We ran DFT (r2SCAN) on interstitial Si near the interface of Si4O5N2 on Si(001) (1.6 Å deep in the Si from interface 1, bonds to 5 Si at charge +2 vs. 4 Si at charge -1) (remark: one site in one model; shallow levels aren't counted; the defect moves or rebonds away from this site) and found that its stable charge state q for EF = EV (Si) is 1 e and its defect charge state with the Fermi level at the Si conduction band edge is 0.00 e.